With harmonic transition-state theory on RPBE//rev-vdW-DF2, we obtain for the surface reaction CH<sub>2</sub>C(O)CHC(CH)O(ads) + O(ads) → CH<sub>2</sub>C(O)CHC(C)O(ads) + OH(ads) on Rh(211) a log10 of the forward rate constant in s⁻¹ (200 °C, per site at unit coverages) of -0.6, a log10 of the forward rate constant in s⁻¹ (300 °C, per site at unit coverages) of 1.8, a log10 of the forward rate constant in s⁻¹ (400 °C, per site at unit coverages) of 3.6 and a log10 of the backward rate constant in s⁻¹ (300 °C, per site at unit coverages) of -2.7.
Calculations on scission of surface-bound HCOOH into surface-bound HCO and OH on Mo(110) predosed with Cl to 8.9 atoms/nm² (lateral cell area: 1.12 nm²) with harmonic transition-state theory on RPBE//rev-vdW-DF2 (remark: the layer rearranges into a higher form than its reference, and a lower one may exist) yield a log10 of the forward rate constant in s⁻¹ (200 °C) of -13.0, a log10 of the forward rate constant in s⁻¹ (300 °C) of -9.0, a log10 of the forward rate constant in s⁻¹ (400 °C) of -6.2, a log10 of the backward rate constant in s⁻¹ (300 °C, per site at unit coverages) of 0.5 and a log10 of the reaction probability per collision from the gas (300 °C, if the layer doesn't block it) of -25.2.
With harmonic transition-state theory on rev-vdW-DF2, we obtain for the surface reaction CHC_ads → CH_ads + C<sub>ads</sub> over Ru(10-15) (remark: this method missed its lab check on barriers) a log10 of the forward rate constant in s⁻¹ (200 °C) of -1.0, a log10 of the forward rate constant in s⁻¹ (300 °C) of 1.4, a log10 of the forward rate constant in s⁻¹ (400 °C) of 3.1 and a log10 of the backward rate constant in s⁻¹ (300 °C, per site at unit coverages) of 2.3.
With harmonic transition-state theory on rev-vdW-DF2, we obtain for *CCHCHC(C)O → *CCHCHCC + *O over Ir(211) (remark: this method missed its lab check on barriers; the barrier may be far too high, as the path may not begin at the reactant's lowest pose) a log10 of the forward rate constant in s⁻¹ (200 °C) of -2.6, a log10 of the forward rate constant in s⁻¹ (300 °C) of 0.2, a log10 of the forward rate constant in s⁻¹ (400 °C) of 2.2 and a log10 of the backward rate constant in s⁻¹ (300 °C, per site at unit coverages) of -2.0.